r²SCAN+rVV10 gives HfO<sub>2</sub> with the monoclinic P21/c crystal structure (epitaxially strained to the (011) plane of the polar phase at 0% biaxial strain, in its own lowest-energy orientation) (remark: not checked against measurements) an energy relative to the polar orthorhombic Pca2_1 film of 65.1 meV per formula unit.